Calculated properties

Crystal; Symmetry; Theory; Remark; Magnetic moment [Bohr magnetons per atom]
sodium erbium chloride (NaErCl4); P2/c; r2SCAN meta-GGA; 4f moments left out; 0.00
lithium aluminum oxide (LiAlO2); I41/amd; r2SCAN meta-GGA; -; 0.00
lithium magnesium titanium nitride (Li2MgTi2N4); R3m; r2SCAN meta-GGA; -; 0.00
intermetallic Ba3NiRh; P-6m2; r2SCAN+rVV10; -; 0.19
intermetallic KNiIn4; P4/nbm; r2SCAN meta-GGA; -; 0.00
intermetallic GdCu2Sn2; P4/nmm; r2SCAN meta-GGA; -; 0.00
Ti3Nb2Ge3; Cm; r2SCAN meta-GGA; -; 0.00
Tl2CuRhCl6; I4/m; r2SCAN+rVV10; -; 0.00
yttrium indium oxide (YInO2); R-3m; r2SCAN meta-GGA; -; 0.00
intermetallic Zr2Rh2Pb; P4/mbm; r2SCAN meta-GGA; -; 0.00
AuAcO2; R-3m; r2SCAN+rVV10; -; 0.00
dysprosium platinum silicide (DyPt2Si2); I4/mmm; r2SCAN meta-GGA; 4f moments left out; 0.00
vacancy-ordered double perovskite SnCs2Cl6; -; r2SCAN+rVV10; -; 0.00
antifluorite Be2Si; -; r2SCAN meta-GGA; -; 0.00
GaLiSi2N4; I-42m; r2SCAN meta-GGA; -; 0.00
TiGeSi2O8; P-4m2; r2SCAN+rVV10; -; 0.00